MgScAlO4 (R3m, rhombohedral), at 4 gigapascals
functional: MACE-MPA-0 (machine-learned potential)
average volume per atom: 10.8 Å3/atom

Ru4GeSi (P-6m2), at 2 GPa
functional: DFT-PBEsol
remark: doubtful
maximum spin magnetic moment on a single atom: 0.379 μB